Computed values

crystal, space group, case, functional, remark, hole mass (harmonic mean over directions) [m_e]
Rb2CsScF6, "I4/m, No. 87", -, DFT-LDA, doubtful, 2.671
B2NP, "Cm, No. 8", +0.75% biaxial strain in the (001) plane, DFT (PBE), -, 0.406
ZrSn3S8, -, "sheet, +2.4% biaxial strain in its plane", DFT-LDA, -, 0.387
SnCdO2, "Aem2, No. 39", -, DFT-LDA, -, 1.122